The (001) surface of Ag2ZnAlF7 in Imma (ending in 4 F over Ag2Al2, from the bulk band edges) was studied in DFT (r2SCAN), where its ionisation energy equals 6.4 eV.
Within hybrid DFT (HSE06), the (110) surface of M-YTaO4 in C2/c (ending in YO over O, from the bulk band edges) is found to have an ionisation energy of 6.3 eV.